{"compound": "decomposition of adsorbed AlH2(CH3) to adsorbed AlH2 and adsorbed CH3 on Al-terminated θ-CuAl2(001)", "method": "harmonic transition-state theory on optB88-vdW//rev-vdW-DF2", "remark": "the same calculation in rev-vdW-DF2 missed its lab check on barriers", "log10(kf/s⁻¹) at 200 °C": 6.1, "log10(kf/s⁻¹) at 300 °C": 7.1, "log10(kf/s⁻¹) at 400 °C": 7.8, "common logarithm of the rate constant of the back reaction in s⁻¹ per site, at 300 °C and unit coverages": 8.5, "common logarithm of the reaction probability per molecule striking the surface from the gas at 300 °C": 0.0}
{"compound": "splitting of surface-bound Zn(C2H5) into one zinc adatom and adsorbed C2H5 on the (0001) face of ruthenium", "method": "harmonic transition-state theory on rev-vdW-DF2", "remark": "this method missed its lab check on barriers", "log10(kf/s⁻¹) at 200 °C": 8.6, "log10(kf/s⁻¹) at 300 °C": 9.2, "log10(kf/s⁻¹) at 400 °C": 9.6, "common logarithm of the rate constant of the back reaction in s⁻¹ per site, at 300 °C and unit coverages": 6.3}
{"compound": "CH3CNCH3* dissociation to CH3CNCH2* + H* on the IrAl(110) surface exposing both Al and Ir", "method": "harmonic transition-state theory on RPBE//rev-vdW-DF2", "remark": "a stray imaginary mode, so a lower structure may lie near", "log10(kf/s⁻¹) at 200 °C": 1.8, "log10(kf/s⁻¹) at 300 °C": 3.7, "log10(kf/s⁻¹) at 400 °C": 5.1, "common logarithm of the rate constant of the back reaction in s⁻¹ per site, at 300 °C and unit coverages": 8.0}
{"compound": "HfNCl2* dissociation to HfNCl* + Cl* on the HfN(100) surface exposing both Hf and N", "method": "harmonic transition-state theory on optB88-vdW//rev-vdW-DF2", "remark": "the same calculation in rev-vdW-DF2 missed its lab check on barriers; the program warned about an electronic state", "log10(kf/s⁻¹) at 200 °C": 3.0, "log10(kf/s⁻¹) at 300 °C": 4.8, "log10(kf/s⁻¹) at 400 °C": 6.0, "common logarithm of the rate constant of the back reaction in s⁻¹ per site, at 300 °C and unit coverages": 7.3}